Computed values

formula & symmetry & system & method & remark & result \\
\hline
Ti & P6$_3$/mmc, no. 194 & cobalt on the titanium sublattice at the γ$_{us}$ configuration for (10$\bar{1}$0) slip by 1/3[$\bar{1}$2$\bar{1}$0] & r2SCAN & this method probably overstates the magnetism & m_Co at the fault-plane nearest site 1.49 μ_B; magnetic moment of Co far from the fault 1.53 μ_B \\
TiN & Fm$\bar{3}$m, no. 225 & Co_Ti at the (111) CTB with a cation twin plane & r2SCAN & - & m_Co at the fault-plane nearest site 2.15 μ_B; magnetic moment of Co far from the fault 1.97 μ_B \\
Ir & Fm-3m & solute Co on the (111) surface, unreconstructed, with the B step (close-packed, with a triangular microfacet), on the vicinal (332) surface with terraces 12.5 Å wide, one Co per 8.1 Å of step, with Co attached to the step as an adatom & r2SCAN+rVV10 on rescaled PBEsol geometries & - & magnetic moment on the Co atom 2.2 μ_B \\
Pt & Fm$\bar{3}$m, no. 225 & Co impurity on the (111) surface, (332) vicinal, no reconstruction, step B (close-packed, triangular microfacet), 12.8 Å terraces, Co_ad on the terrace (fcc hollow), 1 Co/8.3 Å of step & RPBE on rescaled PBEsol geometries & - & magnetic moment on the Co atom 2.2 μ_B \\
Ru & P63/mmc & solute Co on the (0001) surface, unreconstructed, with the A step (close-packed, with a square microfacet), on the vicinal (01-19) surface with terraces 10.5 Å wide on average, between A and B steps in turn, one Co per 8.1 Å of step, with Co in place of a top-layer Ru atom at the step's foot & PBEsol & - & magnetic moment on the Co atom 0.9 μ_B \\
Cu & Fm-3m & Co-B pair (Co on Cu's site and interstitial B), 108-site supercell, 4.04 Å apart, sharing 1 host neighbour, B beside 6 Cu & r2SCAN & a lower filling of the d orbitals may be missing & magnetic moment on the Co atom 1.87 μ_B; magnetic moment on the B atom 0.00 μ_B \\